First-principles data

Task: estimate the vdW-DF-C09 result for a (100)-oriented tetragonal Ni3In surface (space group I4/mmm, #139) (thickness t = 7.5 Å).
Answer: work function 4.53 eV

Task: estimate the PBEsol result for a (110)-oriented tetragonal Hf4IrAu surface (space group P4/mmm, #123) (thickness t = 6.8 Å).
Answer: surface energy 2.04 J/m2

Task: estimate the r2SCAN+D3(BJ) result for Re substituting for W (ReW) (site 2 of 3) in orthorhombic W7Mo5 (space group Cmmm, #65) (1 in every 14 substituted).
Answer: density of states within about 0.4 eV of the Fermi level 0.540 states/eV per atom

Q: What does HSE06 give for a (11-20)-oriented rhombohedral CdZn4S2Se3 surface (space group R3m, #160) (thickness t = 6.0 Å)?
A: The surface energy is 0.40 J/m2.

Task: estimate the r2SCAN result for Ag substituting for Pd (AgPd) (14-fold site) in tetragonal Sc4IrPd3 (space group P4/mmm, #123) (1 in every 12 substituted) (remark: doubtful).
Answer: substitution energy 1.42 eV

Task: estimate the PBEsol result for orthorhombic Sc2LiAgSe4 (space group Ima2, #46).
Answer: mean electron mass 0.63 m_e

Task: estimate the GW (G0W0 from HSE06) result for SbSeCl (space group P63mc).
Answer: theoretical smallest direct gap 1.892 eV

Q: What does vdW-DF3-opt1 give for Ta substituting for Sc (TaSc) in tetragonal Sc2TiNbGe2 (space group P-4m2, #115) (1 in every 8 substituted) (remark: doubtful: it includes the strain energy of another functional's geometry)?
A: The substitution energy is 1.06 eV.

Q: What does PBEsol give for monoclinic RhAsP (space group P21, #4)?
A: The hole mass (harmonic mean over directions) is 0.490 m_e, the shear modulus (Hill average) is 99.03 GPa, the Young's modulus (Hill average) is 248.4 GPa, the Poisson's ratio (Hill average) is 0.254 and the longitudinal speed of sound in a polycrystal is 6.438 km/s.

Q: What does optB88-vdW give for a neutral Ta vacancy (VTa) in rhombohedral Zr3TaC2N2 (space group R-3m, #166) (32-atom supercell, referenced to the pure elements) (remark: doubtful: it includes the strain energy of another functional's geometry)?
A: The defect formation energy is 5.87 eV.

Q: What does TM give for a neutral O vacancy in Ta2VO6 (space group P-31m) (27-atom cell, from the pure elements) (remark: doubtful: the cell isn't fully relaxed)?
A: The defect formation energy is 6.20 eV.

Q: What does HSE06 give for Cl substituting for Se (ClSe) in rhombohedral Y2PdSe (space group R-3m, #166) (1 in every 7 substituted)?
A: The density of states within about 0.4 eV of the Fermi level is 0.474 states/eV per atom.

Task: estimate the TM result for rhombohedral Hf3FeCo8 (space group R3m, #160).
Answer: density of states within about 0.4 eV of the Fermi level 1.112 states/eV per atom, spin polarisation near the Fermi level -47.42 % and largest spin moment on one atom 2.738 μB

Q: What does r2SCAN give for a (100)-oriented monoclinic Fe4Pt2Pd3 surface (space group C2/m, #12) (thickness t = 12.0 Å) (remark: doubtful)?
A: The spin polarisation near the Fermi level is -68.42 %.

Q: What does PBEsol give for orthorhombic Rb2AuBi (space group Cmcm, #63)?
A: The shear modulus (Hill average) is 5.93 GPa, the Young's modulus (Hill average) is 15.67 GPa and the Poisson's ratio (Hill average) is 0.321.

Q: What does rMS-RPBEl give for the (001) surface of ScPd4As2 (space group P42/mnm) (10.0 Å film)?
A: The density of states within about 0.2 eV of the Fermi level is 0.529 states/eV per atom.